Simulation summary

wurtzite aluminum nitride in P63mc, No. 186, Ni(Al) / r2SCAN, against HSE06's band edges / depth of the donor charge transition level from the CBM: 4.83 eV / acceptor level position above E_v: 2.69 eV / deepest defect transition level, from the nearer of the VBM and CBM: 2.69 eV